Calculated properties

* SrVTeO6 [P-31c]: DFT-r2SCAN rms displacement along one axis at 0 K (Sr) 0.043 Å, rms displacement along one axis at 0 K (V) 0.040 Å, rms displacement along one axis at 0 K (Te) 0.032 Å, rms displacement along one axis at 0 K (O) 0.058 Å
* titanium trisulphide [P21/m], p-type conduction: r2SCAN + SOC (remark: The undoped crystal's own electrons and holes change the coefficient by 10 μV/K or more up to 10¹⁹ per cm³ at 600 K and up to 10¹⁹ at 900 K, and the second set's often at heavier doping and lower temperature too. Those values hang on the gap, and on giving electrons and holes the same relaxation time. r2SCAN usually makes a gap too narrow. HSE06 gives these bands a gap of 1.08 eV) Seebeck coefficient at 300 K (doping 1e+18 per cm³) 532 μV/K, Seebeck coefficient at 300 K (doping 1e+19 per cm³) 335 μV/K, Seebeck coefficient at 300 K (doping 1e+20 per cm³) 142 μV/K, Seebeck coefficient at 300 K (doping 1e+21 per cm³) 57 μV/K